4H-SiC [P63mc], interstitial F next to interstitial F, 4H polytype, charge -1, spin 1/2, about Cs symmetry, nucleus: Si with 4 C at 1.85 to 1.89 Å, 4.41 Å from the atom with the most spin by HSE (remark: this charge is never the stable one; the isotropic part lacks core polarization) => weakest principal silicon-29 hyperfine coupling -6.77 MHz, ²⁹Si principal hyperfine coupling constant (intermediate in magnitude) -6.82 MHz, ²⁹Si HF tensor principal value A_ii (largest in magnitude) -10.2 MHz